Calculated properties

the study of doping limits (r2SCAN, against HSE06's band edges) predicts that CdZnSn₂O₆ [R3, #146] has a p-type dopability limit above the valence band edge of 1.99 eV and an n-type Fermi-level pinning position below the conduction band edge of -0.94 eV.

the study of doping limits (r2SCAN+rVV10, against HSE06's band edges) gives LiAlGeSe₄ [I-4, #82] a p-type dopability limit above the valence band edge of 0.77 eV, an n-type Fermi-level pinning position below the conduction band edge of 0.74 eV and a lesser of the p-type doping limit above E_V and the n-type doping limit below E_C of 0.74 eV.

the study of doping limits (r2SCAN+rVV10, against HSE06's band edges) predicts that PbZn₂₆Te₂₇ [F-43m, #216] has a p-type dopability limit above the valence band edge of -0.79 eV and an n-type Fermi-level pinning position below the conduction band edge of 1.30 eV.

the study of doping limits (r2SCAN, against HSE06's band edges) predicts that CsMg4P3 [P4/mmm] has a p-type dopability limit above the valence band edge of 0.18 eV, an n-type Fermi-level pinning position below the conduction band edge of -0.48 eV and a larger of the n-type and p-type doping limits of 0.18 eV.

the study of doping limits (r2SCAN, against HSE06's band edges) gives chalcopyrite MgGeP₂ a p-type dopability limit above the valence band edge of 0.39 eV, an n-type Fermi-level pinning position below the conduction band edge of 0.18 eV and a lesser of the p-type doping limit above E_V and the n-type doping limit below E_C of 0.18 eV.

the study of doping limits (r2SCAN, against HSE06's band edges) gives Pr₂SeS₂ [Pnma, #62] a p-type dopability limit above the valence band edge of -0.10 eV and an n-type Fermi-level pinning position below the conduction band edge of -1.51 eV.

the study of doping limits (r2SCAN, against HSE06's band edges) predicts that BaNiO₂ [Cmcm, #63] has a p-type dopability limit above the valence band edge of -1.08 eV and an n-type Fermi-level pinning position below the conduction band edge of 0.71 eV.

the study of doping limits (r2SCAN+rVV10, against HSE06's band edges) predicts that ordered CaSe₀.₅S₀.₅ [R3m, #160] has a p-type dopability limit above the valence band edge of -0.60 eV, an n-type Fermi-level pinning position below the conduction band edge of -1.16 eV and a larger of the n-type and p-type doping limits of -0.60 eV.